(0 0 1)-oriented Ni$_{2}$Ti$_{3}$Si$_{4}$ surface (No. 12), 6.8 Å film; HSE (remark: doubtful: it includes the strain energy of another functional's geometry); surface formation energy: 2.17 J/m2
(1 1 0)-oriented Pt$_{4}$Rh$_{4}$V surface (No. 139), 11.5 Å film; HSE (remark: doubtful: it includes the strain energy of another functional's geometry); surface formation energy: 2.11 J/m2
InSn (Pmmn), (001) surface, 13.4 Å film; LDA (remark: doubtful: it includes the strain energy of another functional's geometry); surface formation energy: 0.44 J/m2
TiNbMo2N4 (P-6m2), (11-20) surface, 7.1 Å film; HISS (remark: doubtful: it includes the strain energy of another functional's geometry); surface formation energy: 2.86 J/m2
ZrRh3Ge2 (P63/mmc), (10-10) surface, 7.3 Å film; HSE (remark: doubtful: it includes the strain energy of another functional's geometry); surface formation energy: 2.09 J/m2
NiCu4Al2 (Cm), (010) surface, 3.6 Å film; GGA-PBEsol; surface formation energy: 1.84 J/m2
Y3AgZn2 (P4/mmm), (110) surface, 5.0 Å film; GGA-PBEsol; surface formation energy: 1.20 J/m2
(1 0 0)-oriented Zn$_{2}$Au$_{5}$ surface (No. 15), 12.7 Å film; GGA-PBEsol; surface formation energy: 1.36 J/m2
(10$\bar{1}$0)-oriented Au$_{2}$NiMg$_{4}$ surface (No. 166), 5.2 Å film; r²SCAN; surface formation energy: 1.17 J/m2
(1 0 0)-oriented IrMnBaAs$_{2}$ surface (No. 119), 5.9 Å film; GGA-PBEsol (remark: not the ground state); surface formation energy: 1.15 J/m2
NaLiZnSe2(010) surface (No. 12), 4.0 Å thick film; SevenNet-0 (machine-learned potential); surface formation energy: 0.34 J/m2
(1 1 0)-oriented Ru$_{4}$MoHf$_{5}$ surface (No. 123), 9.1 Å film; GGA-PBEsol; surface formation energy: 2.56 J/m2
(1 0 0)-oriented PtIrZr$_{2}$Si$_{2}$ surface (No. 31), 3.9 Å film; SCAN+rVV10 (remark: doubtful: it includes the strain energy of another functional's geometry); surface formation energy: 2.54 J/m2
(1 1 0)-oriented NbHfN$_{2}$ surface (No. 57), 8.0 Å film; HSE (remark: doubtful: it includes the strain energy of another functional's geometry); surface formation energy: 2.49 J/m2
(0 0 1)-oriented Sn$_{6}$Rh$_{4}$Ba surface (No. 121), 4.8 Å film; r²SCAN; surface formation energy: 1.02 J/m2
(0 0 1)-oriented Pd$_{2}$MgAs surface (No. 63), 10.8 Å film; mBEEF (remark: doubtful: it includes the strain energy of another functional's geometry); surface formation energy: 1.24 J/m2
(1 0 0)-oriented Cu$_{2}$RhFe surface (No. 119), 3.7 Å film; HSEsol (remark: doubtful: it includes the strain energy of another functional's geometry); surface formation energy: 2.01 J/m2
(11$\bar{2}$0)-oriented GaPt$_{6}$Ba$_{2}$As surface (No. 166), 6.7 Å film; r²SCAN; surface formation energy: 0.95 J/m2
(11$\bar{2}$0)-oriented Sc$_{3}$C surface (No. 166), 4.9 Å film; HSE (remark: doubtful: it includes the strain energy of another functional's geometry); surface formation energy: 1.58 J/m2
(0 1 0)-oriented Ta$_{2}$SrO$_{6}$ surface (No. 12), 3.9 Å film; HSE; surface formation energy: 0.77 J/m2
(0 0 1)-oriented BiCa$_{2}$Na$_{3}$O$_{6}$ surface (No. 70), 10.0 Å film; LAK (remark: doubtful: it includes the strain energy of another functional's geometry); surface formation energy: 1.12 J/m2
(1 0 0)-oriented Pd$_{2}$Nb$_{5}$ surface (No. 139), 4.9 Å film; PET-OMat-S (machine-learned potential); surface formation energy: 2.13 J/m2
(1 0 0)-oriented AlCuAg surface (No. 107), 7.8 Å film; r²SCAN+D3(BJ) (remark: doubtful: it includes the strain energy of another functional's geometry); surface formation energy: 1.80 J/m2
MgCdSSe (Pm), (010) surface, 18.7 Å film; HSE12 (remark: doubtful: it includes the strain energy of another functional's geometry); surface formation energy: 0.45 J/m2